Computed values

Compound; Space group; observed; Theory; Energy of formation [eV/atom]
TcPt3; Pm-3m, cubic; -; DFT (r2SCAN); -0.04
LiCuAl; P3m1, trigonal; -; DFT (r2SCAN); -0.18
Th3Pt3Sb4; I-43d, cubic; -; DFT (r2SCAN); -1.27
La2ReC; P4/mbm, tetragonal; -; DFT (r2SCAN); 0.04
La2MgSiN4; P3121; -; r2SCAN+rVV10; -1.54
MgNb2O4; Pnnm, orthorhombic; -; DFT (r2SCAN); -2.75
In2Te5(I); Cc; In2Te5 (phase not stated): formation enthalpy -45.8 kcal/mol, or -0.284 eV/atom (298 K); r2SCAN+rVV10; -0.31
W5Ge3; I-4m2, tetragonal; -; DFT (r2SCAN); 0.28
MgS2; Pa-3, cubic; -; hybrid DFT (HSE06); -1.05
AgHg3InTeS4; P1; -; r2SCAN+rVV10; -0.30
CdF2; P42/mnm; CdF2 (Fm-3m): formation enthalpy -700.4 kJ/mol (298 K, fluorine bomb calorimetry); r2SCAN+rVV10; -2.46
BaSr2La9Cu6N12; Amm2; -; DFT (r2SCAN); -1.05
La16CuAu23Al7I; P1, triclinic; -; DFT (r2SCAN); -0.85
Sr4Mg2WTeO12; R-3, rhombohedral; -; r2SCAN+rVV10; -2.85
Sr2Nb3Ru8Sn5; I4/mmm, tetragonal; -; r2SCAN+rVV10; -0.42
Ac2MgO4; I4/mmm, tetragonal; -; DFT (r2SCAN); -3.41
TiFeGe2; Pbam, orthorhombic; -; DFT (r2SCAN); -0.35
Ni12Ge3Te2; I4mm, tetragonal; -; r2SCAN+rVV10; -0.21
delafossite AgAlO2; R-3m, rhombohedral; -; DFT (r2SCAN); -2.18
Ga2Sb4O9; P-42_1c, tetragonal; -; r2SCAN+rVV10; -1.62
Rb2AgSbTe4; Fddd, orthorhombic; -; r2SCAN+rVV10; -0.55
Re3Pt4; P6_3/m, hexagonal; -; DFT (r2SCAN); -0.21
ordered AlAs0.2P0.8; Cmc2_1, orthorhombic; -; r2SCAN+rVV10; -0.70
NaTi7V7O24(SO4); P1, triclinic; -; r2SCAN+U; -2.71
SbS2; C2/m, monoclinic; -; r2SCAN+rVV10; -0.26
Nb5Ga2Al15; Cmmm; -; DFT (r2SCAN); -0.38
ZrIrGa2; Cmcm, orthorhombic; -; DFT (r2SCAN); -0.77
Ba4CuZn3Si19; R3c; -; DFT (r2SCAN); -0.24
SrLa2Bi3; P-3m1, trigonal; -; r2SCAN+rVV10; -1.13
Y3AsSe3; I4_132, cubic; -; DFT (r2SCAN); -2.08
BaAc4NiS4; Pmmn, orthorhombic; -; DFT (r2SCAN); -1.88
CaCo2Pt2; I4/mmm, tetragonal; -; DFT (r2SCAN); -0.26